Relaxed structures from a DFT study of the aqueous cleavage of the Ti-N bond of Ti(OH)3-NHTi(OH)3 (a cluster model of the oxidised surface of a nitride of Ti) by water; 3 further explicit waters, hydrolysis

They can include metastable forms and fragments. Learned potentials proposed many of the starting structures.

The products' complex (15 H, 1 N, 10 O and 2 Ti atoms, singlet), relaxed in B3LYP-D4 in a continuum of water:
28
pbc="F F F"
O 0.788 -3.139 1.65
Ti 0.643 -1.485 1.621
O 0.905 -1.226 -0.584
O 0.751 -0.991 3.449
N 2.843 -1.069 1.413
Ti -1.441 1.245 -1.989
O -0.177 2.133 -0.926
O -3.042 2.09 -2.311
O -0.682 1.61 -3.605
O -2.294 0.695 -0.073
O -1.26 -0.631 -2.073
O -1.254 -1.217 1.255
O 0.554 1.01 1.431
H 3.273 -1.535 0.611
H 0.071 -1.047 -1.098
H 0.95 -1.687 4.091
H 3.336 -1.402 2.245
H 0.527 2.619 -1.383
H -3.803 2.001 -1.717
H 0.193 1.373 -3.949
H -1.038 -0.998 -2.943
H -2.432 1.426 0.548
H 1.534 -0.554 -0.886
H 1.315 1.503 1.769
H -1.778 -2.017 1.102
H 3.055 -0.071 1.327
H -1.864 -0.067 0.465
H 0.327 1.429 0.563

The reactants' complex (15 H, 1 N, 10 O and 2 Ti atoms, singlet), relaxed in B3LYP-D4 in a continuum of water:
28
pbc="F F F"
O 1.487 1.683 0.757
Ti 0.53 0.286 1.714
O -0.151 -1.561 1.881
O 1.566 -0.961 -0.344
N -1.271 0.729 0.594
Ti -1.718 -0.217 -1.188
O -0.997 1.119 -2.139
O -3.476 -0.208 -1.683
O -0.653 -1.599 -1.907
O -2.13 -1.748 0.293
O 2.489 -0.586 2.321
O 1.591 1.645 -1.852
O 0.188 0.984 3.173
H -1.266 1.739 0.432
H -0.41 -1.808 2.781
H 1.939 -0.284 -0.933
H -2.04 0.552 1.249
H -0.034 1.396 -2.13
H -3.803 0.29 -2.449
H -0.286 -1.429 -2.789
H -1.356 -1.781 0.97
H -2.21 -2.638 -0.084
H 3.166 0.072 2.552
H 2.842 -1.064 1.551
H 1.597 1.777 -0.854
H 2.036 2.415 -2.234
H 1.535 2.545 1.196
H 0.836 -1.35 -0.877

The reactants' complex (15 H, 1 N, 10 O and 2 Ti atoms, singlet), relaxed in B3LYP-D4 in a continuum of water:
28
pbc="F F F"
O 1.665 1.064 -2.311
Ti -0.134 -0.243 -1.943
O -1.328 -1.526 -1.499
O -0.935 1.256 -1.323
N 1.271 -0.966 -0.6
Ti 1.459 0.135 1.258
O 0.225 1.217 2.261
O -2.333 -1.411 1.025
O 2.75 -0.381 2.158
O 2.181 1.569 0.183
O -0.094 -0.496 -3.768
O -2.154 1.258 1.097
O 0.178 -1.523 1.958
H 2.199 -0.942 -1.036
H 0.158 1.073 3.216
H -1.487 1.282 -0.499
H 1.075 -1.949 -0.401
H 0.409 0.077 -4.368
H -2.481 -0.435 1.12
H -3.085 -1.857 1.443
H 3.094 1.836 0.364
H 1.945 1.391 -1.397
H -0.767 -1.55 1.648
H -1.772 -1.597 -0.618
H -1.295 1.32 1.613
H -2.734 1.963 1.421
H 1.461 1.855 -2.835
H 0.528 -2.419 1.835
